DFT results

| Formula | Symmetry | Method | Formation energy per atom [eV per atom] |
|---|---|---|---|
| RbB3H8 | Cmcm | r²SCAN | -0.27 |
| RbRuH2Cl8 | P-1 | r2SCAN+rVV10 | -0.98 |
| tetragonal CuInV4S8 | I-4m2 | r²SCAN | -1.08 |
| tetragonal CsGe2Cl5 | I4/mcm | r2SCAN+rVV10 | -1.34 |
| orthorhombic CaCuO2 | Cmcm | r2SCAN+U | -2.05 |
| Sn2OF2 | C2/m | r2SCAN+rVV10 | -1.97 |
| orthorhombic FrAlBr4 | Pnma | r2SCAN+rVV10 | -1.61 |
| rhombohedral BaSr(SeO3)2 | R-3 | r²SCAN | -1.96 |
| Yb4OCl6 | P63mc | r²SCAN | -2.73 |
| tetragonal HfZr4Fe5 | P4/mmm | r²SCAN | -0.05 |
| monoclinic Cs6H2BrF3 | C2/m | r2SCAN+rVV10 | -1.86 |
| CsPbAlSe3 | Cmcm | r2SCAN+rVV10 | -1.07 |